Formula & Symmetry & Method & Formation energy from the elements [eV/atom] & measured \\
\hline
Sc16O21 & P-1 & DFT-r2SCAN & -3.60 & - \\
SbF3 (Swarts reagent) & Pnma & r2SCAN+D3 & -2.48 & SbF3 (Ama2): formation enthalpy = -216.6 kcal/mol (298 K) \\
NaNO3 (nitrate of soda) & P2/c & DFT-r2SCAN & -0.99 & NaNO3 (R-3c): formation enthalpy = -468 kJ/mol (298 K) \\
arsenolite (arsenic(III) oxide) & - & DFT-r2SCAN & -1.26 & formation enthalpy = -657.06 kJ/mol for As2O3 (arsenolite, 298 K, electrochemical potential and calorimetry) \\
K2LiBP2 & P2_1/c & r2SCAN+rVV10 & -0.52 & - \\
LiMg2AlS4 & Cmmm & DFT-r2SCAN & -1.53 & - \\
CeRuGa2 & Cmcm & DFT-r2SCAN & -0.66 & - \\
LiAgC2 & P-6m2 & r2SCAN+D4 & 0.37 & - \\
Ca4TiN4 & P-1 & DFT-r2SCAN & -1.35 & - \\
CaSn3As4 & Pm-3m & r2SCAN+rVV10 & -0.32 & - \\
NbSe2I2 & C2/m & r2SCAN+rVV10 & -0.56 & - \\
Y3InN & Pm-3m & DFT-r2SCAN & -1.18 & - \\
YThGa4 & P6/mmm & DFT-r2SCAN & -0.75 & - \\
TlBiO2 & P2 & DFT-HSE06 & -0.88 & - \\
NaAg2SbTe4 & P4/mmm & r2SCAN+rVV10 & -0.18 & - \\
ordered Hf0.5Zr0.5O2 & I-4m2 & DFT-PBEsol & -3.50 & - \\
LaRh5Pd2Ga9 & I4mm & DFT-r2SCAN & -0.71 & - \\
HgZn(SeCN)4 & I-4 & DFT-r2SCAN & 0.18 & - \\
Li4TiO4 (lithium orthotitanate) & Cmcm & DFT-r2SCAN & -2.58 & - \\
CuCdAsSe4 & I-4 & r2SCAN+rVV10 & -0.25 & - \\
Tl2InGaTe4 & I-42m & r2SCAN+rVV10 & -0.46 & - \\
NbS2I2 & P-1 & r2SCAN+rVV10 & -0.78 & - \\
half-Heusler YPdSb & F-43m & DFT-r2SCAN & -1.24 & - \\
CsMo3S3 & P6_3/m & r2SCAN+rVV10 & -0.97 & - \\